Experimentally, In2S (phase not stated) has a density of 5.87 g/cm³. With r2SCAN+rVV10, we obtain for In2S [R-3m] a G of 14.9 GPa, a modulus of elasticity in tension of 39.9 GPa, a Poisson's ratio ν of 0.34, a theoretical density of 5.89 g/cm3, a modulus of hydrostatic compression of 40.8 GPa and a universal anisotropy index A^U of 1.5. Calculations on Fe5IrSi2 [P-4m2] with r2SCAN meta-GGA yield a mean interband ε″ (800–2500 nm) of 24. With r2SCAN meta-GGA, we obtain for Y3Mn2Sn7 [Cmmm] an unsigned on-site spin magnetic moment (Mn, w/ SOC) of 3.36 Bohr magnetons. Calculations on RbBaCu2F8 [I-4, tetragonal] with r2SCAN meta-GGA yield a V/N of 15.2 Å³/atom. With r2SCAN+U+rVV10, we obtain for KTiCl3 [P1, triclinic] a distance between the nearest titanium and chlorine atoms of 2.53 Å and a distance between the nearest potassium and chlorine atoms of 3.14 Å. With r2SCAN+U, we obtain for CaMgMnO4F [C2/c, monoclinic] a Bader partial charge averaged over Ca sites of 1.66 e, a Bader partial charge averaged over Mg sites of 1.78 e, a Bader partial charge averaged over Mn sites of 1.99 e, a Bader partial charge averaged over O sites of -1.14 e and a Bader partial charge averaged over F sites of -0.88 e. Calculations on Nb6InSn [Amm2, orthorhombic] with r2SCAN meta-GGA yield a niobium 4d occupation number per atom of 4.3, a normalized first moment of the occupied Nb 4d projected density of states about EF of -1.90 eV, an indium 5s occupation number per atom of 1.0, a normalized first moment of the occupied In 5s projected density of states about EF of -6.57 eV, an indium 5p occupation number per atom of 2.4 and a normalized first moment of the occupied In 5p projected density of states about EF of -2.63 eV. With r2SCAN meta-GGA, we obtain for Ca3WN3 [P63/m, hexagonal] a PDOS(EF) of calcium 3d orbitals per eV per atom of Ca of 0.33, a PDOS(EF) of tungsten 5d orbitals per eV per atom of W of 0.38 and a PDOS(EF) of nitrogen 2p orbitals per eV per atom of N of 0.067. With r2SCAN meta-GGA, we obtain for LaEuPd2As2 [P-3m1, trigonal] a Eu quadrupolar coupling magnitude of 51.6 MHz, a highest zero-field quadrupole resonance frequency of the Eu nuclei of 15.4 MHz, a Vzz(As) of -9.63 ×10²¹ V/m², a ηQ(As) of 0.01, an As quadrupolar coupling magnitude of 72.4 MHz and a highest zero-field quadrupole resonance frequency of the As nuclei of 36.2 MHz. With r2SCAN meta-GGA, we obtain for CaScAg4 [Cmmm, orthorhombic] a Sc quadrupolar coupling magnitude of 0.768 MHz and a highest zero-field quadrupole resonance frequency of the Sc nuclei of 0.154 MHz. Calculations on Ho6CoTe2 [P-62m, hexagonal] with r2SCAN+rVV10 yield a worst-axis ρ0λ of 42.7 ×10⁻¹⁶ Ω m² and a degree of spin polarization of the current of 33 %. With r2SCAN meta-GGA, we obtain for LaMn9Si4 [I4/mcm, tetragonal] a Vzz(La) of 0.90 ×10²¹ V/m², a ηQ(La) of 0.00, a La quadrupolar coupling magnitude of 4.47 MHz, a highest zero-field quadrupole resonance frequency of the La nuclei of 0.959 MHz, a Vzz(Si) of -1.98 ×10²¹ V/m² and a ηQ(Si) of 0.35. With r2SCAN+rVV10, we obtain for HfVTe4 [C2/m, monoclinic] an unsigned on-site spin magnetic moment (V, w/ SOC) of 1.79 Bohr magnetons. As measured, PbS (phase not stated) has a band gap of 0.4 eV (298 K, depends on assumed effective masses, p-n junction measurements). Calculations on B2 PbS with HSE06 hybrid DFT yield a calculated VBM–CBM gap of 0.00 eV. With r2SCAN+rVV10, we obtain for C14H19NO2 [P21, monoclinic] a calculated VBM–CBM gap of 3.62 eV. Calculations on NaMg2InSe4 [I-42m, tetragonal] with r2SCAN+rVV10 yield an in-plane (ab) hole effective mass of 2.0 mₑ and a c-axis hole effective mass of 1.5 mₑ. With HSE06 hybrid DFT, we obtain for Rb2LiRuF6 [Fm-3m, cubic] a calculated minimum direct band gap of 2.67 eV. With r2SCAN meta-GGA, we obtain for Rb3Lu(AsO4)2 [P-3m1, trigonal] a VB1–VB2 splitting of 0.00 eV. Calculations on Y4AuC2Sb [P-6m2, hexagonal] with r2SCAN meta-GGA yield a density of states at the Fermi level of 0.46 per eV per atom. With r2SCAN meta-GGA, we obtain for ZrTa3 [Cmmm, orthorhombic] an enthalpy of formation of 0.10 eV/atom. Calculations on SrGaSi [Pmmm, orthorhombic] with r2SCAN meta-GGA yield a mean interband ε″ (800–2500 nm) of 11. With r2SCAN meta-GGA, we obtain for Ba2PbCeO6 [P21/c] a distance between the nearest lead and oxygen atoms of 2.18 Å, a distance between the nearest cerium and oxygen atoms of 2.23 Å and a distance between the nearest barium and oxygen atoms of 2.72 Å. With r2SCAN meta-GGA, we obtain for SrMg3Ge2 [C2/m, monoclinic] a second-order elastic constant C11 of 99.1 GPa, a second-order elastic constant C12 of 24.7 GPa, a second-order elastic constant C13 of 25.7 GPa, a second-order elastic constant C22 of 91.0 GPa, a second-order elastic constant C23 of 33.6 GPa and a second-order elastic constant C33 of 79.5 GPa. Calculations on Pd4Cu4Zn [I4/mmm] with r2SCAN meta-GGA yield a σ_abs/V for a small spherical nanoparticle in water at λ = 400–700 nm of 21 μm²/μm³ and a σ_abs/V for a small spherical nanoparticle in water at λ = 700–1350 nm of 5.0 μm²/μm³.